According to r²SCAN, cubic NiGaSi (F-43m, No. 216) has an electrons per atom (filled shells, Ni 3d) of 8.9, a band centre from the Fermi level (filled shells, Ni 3d) of -2.72 eV, an electrons per atom (filled shells, Ga 4s) of 1.1, a band centre from the Fermi level (filled shells, Ga 4s) of -7.21 eV, an electrons per atom (filled shells, Ga 4p) of 2.2 and a band centre from the Fermi level (filled shells, Ga 4p) of -4.55 eV. At the r²SCAN level, orthorhombic La4NiAu3 (Pmm2, No. 25) shows an electrons per atom (filled shells, Au 5d) of 9.5 and a band centre from the Fermi level (filled shells, Au 5d) of -5.07 eV. At the r²SCAN level, tetragonal Y2MnPt3Si4 (P-4m2, No. 115) shows an electrons per atom (filled shells, Y 4d) of 2.2, a band centre from the Fermi level (filled shells, Y 4d) of -2.91 eV, an electrons per atom (filled shells, Mn 3d) of 5.6, a band centre from the Fermi level (filled shells, Mn 3d) of -3.05 eV, an electrons per atom (filled shells, Pt 5d) of 8.9 and a band centre from the Fermi level (filled shells, Pt 5d) of -4.71 eV. According to r2SCAN+U, monoclinic NiPdO3 (C2/c, No. 15) has an electrons per atom (filled shells, Ni 3d) of 8.1, a band centre from the valence band top (filled shells, Ni 3d) of -3.45 eV, an electrons per atom (filled shells, Pd 4d) of 7.9, a band centre from the valence band top (filled shells, Pd 4d) of -4.23 eV, an electrons per atom (filled shells, O 2p) of 5.0 and a band centre from the valence band top (filled shells, O 2p) of -3.87 eV. According to r2SCAN+rVV10, triclinic C13H13FO4S (P-1, No. 2) has an electrons per atom (filled shells, C 2p) of 2.7, a band centre from the valence band top (filled shells, C 2p) of -5.23 eV, an electrons per atom (filled shells, H 1s) of 0.7, a band centre from the valence band top (filled shells, H 1s) of -5.64 eV, an electrons per atom (filled shells, O 2p) of 4.5 and a band centre from the valence band top (filled shells, O 2p) of -4.26 eV. At the r2SCAN+rVV10 level, C14H7F4NO (P-1) shows an electrons per atom (filled shells, N 2p) of 3.5, a band centre from the valence band top (filled shells, N 2p) of -3.67 eV, an electrons per atom (filled shells, F 2p) of 5.2 and a band centre from the valence band top (filled shells, F 2p) of -6.84 eV. According to r2SCAN+rVV10, monoclinic Cs3ScO3 (P2_1/c, No. 14) has an electrons per atom (filled shells, Cs 5p) of 5.9, a band centre from the valence band top (filled shells, Cs 5p) of -7.80 eV, an electrons per atom (filled shells, Sc 3d) of 1.4, a band centre from the valence band top (filled shells, Sc 3d) of -1.23 eV, an electrons per atom (filled shells, O 2p) of 5.2 and a band centre from the valence band top (filled shells, O 2p) of -0.86 eV. At the r²SCAN level, orthorhombic Mg4AgIn2 (Cmmm, No. 65) shows an electrons per atom (filled shells, Ag 4d) of 9.8, a band centre from the Fermi level (filled shells, Ag 4d) of -5.47 eV, an electrons per atom (filled shells, In 5s) of 1.6, a band centre from the Fermi level (filled shells, In 5s) of -5.52 eV, an electrons per atom (filled shells, In 5p) of 3.1 and a band centre from the Fermi level (filled shells, In 5p) of -2.60 eV.